PW6B95-D3(BJ)//ωB97X-D3(BJ) run on reactant complex of the gas-phase protolysis Ru(EtCp)(dmpd) + HCOOH → Ru(EtCp)(HCOO) + Hdmpd, singlet; Hdmpd: 2,4-dimethyl-1,3-pentadiene, dmpd: 2,4-dimethylpentadienyl (remark: not checked against measurements) finished: H(298 K) − ΣH(free reactants, 298 K) = -38.9 kJ/mol